Computed values

- CHF3 adsorbate on the clean (0001) surface of titanium, molecularly adsorbed at 0.84 per nm²: r²SCAN+rVV10 (remark: the slab's magnetism is unchecked; the slab's magnetism is probably much exaggerated) work function change on adsorption -0.09 eV, magnitude of the adsorbate's Hirshfeld spin moment 0.15 μB
- elementary step Ru(CH3C(O)CHC(CH2)O)(ads) → Ru(ads) + CH3C(O)CHC(CH2)O(ads) on the Ru(0001) surface: rev-vdW-DF2 Ru-O distance in the transition state (breaking bond) 2.33 Å, magnitude of the transition state's imaginary frequency (rigid slab) 52 cm-1, net Bader charge on the adsorbate in the transition state -0.76 e, zero-point correction to the forward barrier -0.01 eV
- clean (110)-oriented RuAl surface, F atom (bonded to W) of intact adsorbed WF6, areal coverage of 1.00 per square nanometer: RPBE ΔSCF on r²SCAN+rVV10 geometries (remark: not checked against measurements; partly dissociated, with a bond stretched by over 18%; at best metastable, as a reacted form is lower) core-level F 1s binding-energy shift (relative to F bonded to W in gaseous WF6, after adding the adsorbate-free surface's work function) -4.90 eV
- amorphous HfO2 with 6.7 OH per nm², carrying the product of O-H* + Ru(EtCp)2 → O-Ru(EtCp)* + EtCpH, H2 adsorbed, 1.19 nm² cell: optB88-vdW//r²SCAN+rVV10 (remark: not checked against measurements; one patch of a glass that a learned potential made; the adsorbed molecule has a nearly broken bond; the reference surface relaxed to a lower form) molecular adsorption energy (negative if bound) -0.16 eV
- amorphous In-Ga-Zn-O (In:Ga:Zn = 2:1:3), O atom (bonded to 1 In, 2 Ga and 1 Zn; to 2 In, 1 Ga and 1 Zn without the defect; 3.31 Å from the defect) at interstitial H (charge -1; as a hydroxyl; nearest metals Zn at 2.4 Å, Ga at 2.5 Å, In at 2.7 Å, In at 2.7 Å and In at 2.7 Å): DFT-r2SCAN (remark: such values missed their lab check; a learned potential made the glass; metals trap two of the electrons, and in HSE06 such forms are almost never as stable as charge +1; includes a lasting rearrangement of the glass) quadrupole coupling C_Q of ¹⁷O 4.19 MHz, field-gradient asymmetry η 0.42
- gaseous SiF4(thf), name: tetrafluoro(tetrahydrofuran)silicon: B2GP-PLYP-D3(BJ)//ωB97X-D3(BJ) (remark: not checked against measurements; the ion is at best metastable) anion vertical detachment energy (the anion is in loosely held pieces) 2.62 eV
- an isolated pair of neutral Al and Ti atoms, lowest electronic state found, head-on collision, by centre-of-mass energy: scalar-relativistic ωB97M-V (remark: not checked against measurements) distance of closest approach (at 1000 eV) 0.4283 Å, distance of closest approach (at 3000 eV) 0.2738 Å
- a-InGaZnO4 cooled at a rate of 3 × 10¹² K/s, H atom (of a hydroxyl; nearest O at 0.988 and 1.77 Å; its O has Zn at 1.97 Å (which has 4 O), Zn at 2.05 Å (4 O), In at 2.23 Å (6 O)) at interstitial H (charge +1; as a hydroxyl; nearest metals In at 2.3 Å, Zn at 2.4 Å, Zn at 2.4 Å, Ga at 2.7 Å and In at 2.8 Å): LAK on r²SCAN geometries (remark: such values missed their lab check, which had only other elements; a learned potential made the glass; includes a lasting rearrangement of the glass) quadrupole coupling C_Q of ²H 0.222 MHz, field-gradient asymmetry η 0.02